When a bilayer of GaSe-type Ga2SSe (S-Ga-Ga-Se from the bottom) on H-MoTe2 midway between AbA BccB and AbA CaaC stacking (atomic planes listed from the bottom, A/B/C for anions, layers strained to share one in-plane unit cell) is calculated with r2SCAN+rVV10 (remark: not checked against measurements), the energy relative to AbA BccB stacking is 19.55 meV per unit cell, the vdW gap d_vdW (atomic plane to atomic plane) is 3.513 Å and the dipole potential step (upper vacuum relative to lower vacuum) is 249.7 mV.